According to HSE06 hybrid DFT, BaMoN2 in P4/nmm, #129 has a density of states within about 0.2 eV of the Fermi level of 0.432 states/eV per atom.